Calculations on a neutral S antisite on the C site (next to 6 Zr) in HfZrCS in P-3m1 (periodic cell with 32 atoms) with r²SCAN yield a mean radial displacement of the defect's first coordination shell (positive outward) of 0.145 Å and a largest displacement of a host atom of 0.147 Å. With r²SCAN, we obtain for a neutral Ba vacancy defect (18-fold site) in Ba3Au9Sn2 in C2/m (periodic cell with 28 atoms) a mean radial displacement of the defect's first coordination shell (positive outward) of -0.050 Å and a largest displacement of a host atom of 0.231 Å. With r²SCAN, we obtain for a neutral Si antisite on the Au site in Pd2AuSi4 in R-3m (periodic cell with 28 atoms) a mean radial displacement of the defect's first coordination shell (positive outward) of -0.103 Å and a largest displacement of a host atom of 0.209 Å. With r²SCAN, we obtain for a neutral Cr-on-Hf antisite in Hf2WCr3 in R-3m (24-atom cell) (remark: doubtful) a mean radial displacement of the defect's first coordination shell (positive outward) of -0.011 Å and a largest displacement of a host atom of 0.041 Å. Calculations on a neutral Ta vacancy defect in ScTaAl4 in F-43m (periodic cell with 24 atoms) with r²SCAN yield a mean radial displacement of the defect's first coordination shell (positive outward) of 0.035 Å and a largest displacement of a host atom of 0.085 Å. Calculations on a neutral Ag antisite on the Hf site (next to 9 Ag and 1 Pd) in Hf2PdAg3 in P4mm (periodic cell with 24 atoms) with r²SCAN yield a mean radial displacement of the defect's first coordination shell (positive outward) of 0.000 Å and a largest displacement of a host atom of 0.110 Å. Calculations on a neutral Gd vacancy (site 1 of 2) in Gd2V2O7 in P-1 (44-atom cell) with PBEsol (remark: not the ground state) yield a mean radial displacement of the defect's first coordination shell (positive outward) of 0.266 Å and a largest displacement of a host atom of 0.812 Å. Calculations on a neutral Sc vacancy defect (site 2 of 2) in Sc2InAl2N5 in Imm2 (periodic cell with 50 atoms) with r²SCAN yield a mean radial displacement of the defect's first coordination shell (positive outward) of 0.098 Å and a largest displacement of a host atom of 0.207 Å.